DFT results

CdPtAgAu5 (space group Immm, orthorhombic) was studied in r2SCAN+rVV10 (remark: doubtful: it includes the strain energy of another functional's geometry), where its energy of mixing from Pt2AgAu5 and Cd2AgAu5 in the I4/mmm structure equals -3.734 meV/atom.